We ran r2SCAN on BaSr2GaO4F (space group I4/mcm, No. 140) and found that its gap slope with pressure is 81.0 meV/GPa, its theoretical gap slope with log volume is -7.76 eV, its theoretical least direct gap slope with log volume is -7.09 eV and its hydrostatic bulk modulus is 95.8 GPa.

When HfSn2F8 (space group C2/m, No. 12) is calculated with r2SCAN+rVV10, the gap slope with pressure is -80.7 meV/GPa, the theoretical gap slope with log volume is 1.60 eV and the hydrostatic bulk modulus is 19.9 GPa.

We ran r2SCAN on Rb2Na2IrO4 (space group P21/c, No. 14) and found that its gap slope with pressure is -14.2 meV/GPa, its theoretical gap slope with log volume is 0.68 eV, its theoretical least direct gap slope with log volume is 0.66 eV, its log moment slope with log volume is 0.07 and its hydrostatic bulk modulus is 48.1 GPa.

We ran r2SCAN on Be2Sn2AsP3 (space group C2, No. 5) and found that its gap slope with pressure is -23.7 meV/GPa, its theoretical gap slope with log volume is 1.81 eV, its theoretical least direct gap slope with log volume is 2.14 eV and its hydrostatic bulk modulus is 76.2 GPa.

We ran r2SCAN on MgAlTiS4 (space group Imma, No. 74) and found that its gap slope with pressure is -25.2 meV/GPa, its theoretical gap slope with log volume is 2.11 eV, its theoretical least direct gap slope with log volume is 1.25 eV, its log moment slope with log volume is 0.39 and its hydrostatic bulk modulus is 83.6 GPa.

When ScPSe4 (space group P-1, No. 2) is calculated with r2SCAN+rVV10, the gap slope with pressure is -111 meV/GPa, the theoretical gap slope with log volume is 2.21 eV, the theoretical least direct gap slope with log volume is 2.22 eV and the hydrostatic bulk modulus is 19.9 GPa.

When RbCuH2 (space group Fddd) is calculated with r2SCAN, the gap slope with pressure is 38.4 meV/GPa, the theoretical gap slope with log volume is -0.82 eV, the theoretical least direct gap slope with log volume is -0.84 eV and the hydrostatic bulk modulus is 21.4 GPa.

When ZnIn2SnAs4 (space group I-42m, No. 121) is calculated with r2SCAN+rVV10, the gap slope with pressure is 77.0 meV/GPa, the theoretical gap slope with log volume is -4.79 eV, the theoretical least direct gap slope with log volume is -4.79 eV and the hydrostatic bulk modulus is 62.2 GPa.

When BaCo3(P2O7)2 (space group P21/c, No. 14) is calculated with r2SCAN+U, the gap slope with pressure is -0.1 meV/GPa, the theoretical gap slope with log volume is 0.01 eV, the theoretical least direct gap slope with log volume is 0.00 eV, the log moment slope with log volume is 0.00 and the hydrostatic bulk modulus is 89.4 GPa.

We ran r2SCAN on RhTaO4 (space group I41md, No. 109) and found that its gap slope with pressure is 6.8 meV/GPa, its theoretical gap slope with log volume is -1.69 eV, its theoretical least direct gap slope with log volume is -1.52 eV and its hydrostatic bulk modulus is 250 GPa.

When C9H14AgN3O5 (space group P-1, No. 2) is calculated with r2SCAN+rVV10, the gap slope with pressure is -188 meV/GPa, the theoretical gap slope with log volume is 3.06 eV, the theoretical least direct gap slope with log volume is 3.19 eV and the hydrostatic bulk modulus is 16.3 GPa.

When Ba2SrB6O12 (space group R-3c, No. 167) is calculated with r2SCAN, the gap slope with pressure is 95.0 meV/GPa, the theoretical gap slope with log volume is -3.91 eV, the theoretical least direct gap slope with log volume is -4.29 eV and the hydrostatic bulk modulus is 41.2 GPa.

When Nb2Co2AlBi (space group I-42d, No. 122) is calculated with r2SCAN, the gap slope with pressure is 2.2 meV/GPa, the theoretical gap slope with log volume is -0.35 eV, the theoretical least direct gap slope with log volume is -0.49 eV and the hydrostatic bulk modulus is 159 GPa.

When Ag2GeF6 (space group P21/c, No. 14) is calculated with r2SCAN, the gap slope with pressure is 151 meV/GPa, the theoretical gap slope with log volume is -1.24 eV, the theoretical least direct gap slope with log volume is -1.34 eV and the hydrostatic bulk modulus is 8.3 GPa.

We ran r2SCAN+rVV10 on NaH6TeO6F (space group R3, No. 146) and found that its gap slope with pressure is 51.9 meV/GPa, its theoretical gap slope with log volume is -2.10 eV, its theoretical least direct gap slope with log volume is -1.86 eV and its hydrostatic bulk modulus is 40.5 GPa.

In the lab, CaO (Pm-3m) shows a bulk modulus of 130 GPa (B2, 298 K, high-pressure phase, extrapolated to zero pressure, X-ray compression). When CaO (space group Pm-3m, No. 221) is calculated with r2SCAN, the gap slope with pressure is -2.0 meV/GPa, the theoretical gap slope with log volume is 0.24 eV, the theoretical least direct gap slope with log volume is 0.42 eV and the hydrostatic bulk modulus is 122 GPa.